Calculated properties

compound & space group & theory & result \\
\hline
B2 Er1 Fe2 & I4/mmm & r2SCAN & B_0 171 GPa \\
ilmenite-type magnesium titanate & - & harmonic phonons in HSE06 (as a correction to r2SCAN's) & HSE06 mean phonon frequency ⟨ω⟩ 406 cm-1; HSE06 zero-point energy 75.5 meV per atom; HSE06 frequency of the lowest cell-doubling zone-boundary mode (imaginary modes shown as negative) 132 cm-1; maximum phonon frequency (HSE06) 813 cm-1; per-axis RMS thermal displacement of O atoms at 0 K from HSE06 0.0524 angstrom; average force constant of oxygen (HSE06) 227 N/m \\